diamond-cubic Ge [Fd-3m], As on Ge's site next to Bi on Ge's site, at the measured lattice, charge 0, atom: Bi with 3 Ge at 2.71 Å and 1 As at 3.30 Å, part of the defect / DFT (r2SCAN) / ground-state Bader charge of Bi 0.18 e